Computed values

a rearranged form of bare monoclinic ZrO2(001), after adsorbing 2.8 HF per nm², 1.07 nm² cell; r²SCAN+rVV10 (remark: a rebuilt layer, which a real surface needn't reach; from a provisional projection); mean ICOHP per H-O bond, added H with 1 O neighbors: -9.31 eV; mean H-O bond order (ICOBI) for added H bonded to 1 O: 0.76
a-In–Ga–Zn–O with cation ratio In:Ga:Zn = 2:1:2, O atom (neighbours Ga at 1.86 Å (which has 4 O), Zn at 2.00 Å (4 O), In at 2.19 Å (5 O), In at 2.57 Å (4 O); 2.23 Å from the defect) at an O vacancy (charge 0; the missing O was bonded to 2 In and 1 Ga; nearest metals In at 1.5 Å, In at 2.0 Å, Ga at 2.1 Å, Ga at 3.2 Å and Zn at 3.4 Å), 1 eV broadening, energy scale calibrated to ZnO's measured peak; LAK with a full core hole on r²SCAN geometries (remark: such values missed their lab check; a learned potential made the glass); rising-edge energy at 0.25 Mb in the O K-edge absorption spectrum: 531.78 eV; centre of gravity of the oxygen K-edge X-ray absorption spectrum over 528–548 eV: 538.45 eV; oxygen K-edge absorption peak energy (1st of 4 peaks): 533.2 eV; position of the 2nd of 4 oxygen K-edge absorption peaks: 535.8 eV; O K-edge absorption peak energy (3rd of 4 peaks): 541.9 eV; location of the 4th of 4 maxima in the O K-edge absorption cross-section: 544.6 eV